When monoclinic Rb2CdP2O7 (P21/c, No. 14) is calculated with r²SCAN, the heat capacity per unit mass at constant volume and 298 K is 0.465 kJ/(kg K).

We ran r2SCAN+U on cubic V2SiO4 (Fd-3m, No. 227) and found that its heat capacity per unit mass at constant volume and 298 K is 0.615 kJ/(kg K).

When monoclinic Ag2Al2Te3S (C2, No. 5) is calculated with r2SCAN+rVV10, the heat capacity per unit mass at constant volume and 298 K is 0.271 kJ/(kg K).

We ran r²SCAN on monoclinic KCr3S5 (C2/m, No. 12) and found that its heat capacity per unit mass at constant volume and 298 K is 0.562 kJ/(kg K).